MACE-MPA-0 (machine-learned potential) run on tetragonal GdBa2SbO6 in P4/mmm, P4/mmm order with 67% unlike pairs finished: energy relative to the Fm-3m ordering = 74.79 meV atom⁻¹
DFT-PBEsol run on cubic barium metatitanate, at 12 GPa finished: conduction-band effective mass = 0.52 mₑ [expt.: BaTiO3 (P4mm) at ambient pressure: electron mass = 6.5 m_e]
DFT-r2SCAN run on CaCoNiSi2 in I-4m2 finished: elastic stiffness c44 = 90.56 GPa, Poisson's ratio (Voigt–Reuss–Hill average) = 0.252, vL (polycrystal) = 6.590 km s⁻¹, transverse sound velocity vt of the polycrystalline aggregate = 3.795 km s⁻¹, ΘD (elastic) = 509.9 K
WC run on orthorhombic tantalum titanium phosphide (TaTiP) in Pnma (remark: doubtful: it includes the strain energy of another functional's geometry) finished: E_form = -1.0 eV per atom
DFT-r2SCAN run on CuAlTe2 in I-42d, +1.6% uniaxial strain along [100] finished: energy difference ΔE with respect to the unstrained lattice = 1.042 meV atom⁻¹, σ (uniaxial, tension positive) = 0.940 GPa
B3LYP run on triclinic C14H16Ag2N6O8 in P-1, at 4 GPa finished: computed lowest direct bandgap = 4.207 eV
DFT (LDA) run on In4Al2N3Sb3 in P3m1, at 1 GPa finished: N(E) within ~0.4 eV of EF = 0.358 states/eV per atom
DFT-r2SCAN run on tetragonal strontium oxide (SrO3) in P-421m finished: conduction-band effective mass = 1.12 mₑ